HSEsol+SOC predicts that rhombohedral Sr3Li2AuSn3 (R32, rhombohedral) (remark: doubtful: it includes the strain energy of another functional's geometry) has an energy of mixing from SrLiSn and SrAuSn in the P-6m2 structure of 11.96 meV/atom.